DFT results

non-crystalline In₂O₃, O atom (bonded to 4 In at 2.03 to 2.31 Å), defect-free, quenched sample 2 by r2SCAN meta-GGA (remark: such values missed their lab check; a learned potential made the glass) → quadrupole coupling C_Q of ¹⁷O 2.00 MHz, field-gradient asymmetry η 0.70
monoclinic HfO2 (space group P21/c), Ti on Hf's site, charge 0, atom: O with 3 Hf at 2.12 to 2.20 Å and 1 Ti at 2.31 Å, 2.3 Å from the defect by HSE06 ΔSCF on r2SCAN geometries (remark: such values missed their lab check) → core-level O 1s binding-energy shift (relative to the same site in the perfect crystal) -0.26 eV, core-level O 1s binding-energy shift (relative to the mean over O's sites in the perfect crystal) 0.00 eV
gaseous GeFI3, name: fluorotriiodogermane by binary-encounter-Bethe (BEB) theory on Hartree-Fock orbitals with an ωB97M-V threshold (remark: not checked against measurements) → electron-impact ionization rate coefficient (Maxwellian electrons, kT = 2 eV) 6.7e-16 m³/s, electron-impact ionization rate coefficient (Maxwellian electrons, kT = 3 eV) 5.4e-15 m³/s, electron-impact ionization rate coefficient (Maxwellian electrons, kT = 5 eV) 3.2e-14 m³/s, electron-impact ionization rate coefficient (Maxwellian electrons, kT = 10 eV) 1.5e-13 m³/s
Si-doped (112̄2)[11̄00] symmetric tilt grain boundary in hcp Ru, 1.06 solute atoms per nm² by RPBE (remark: the same calculation in r2SCAN missed its lab check) → segregation energy from its most stable site in bulk Ru (negative if bound) (most stable site) -0.32 eV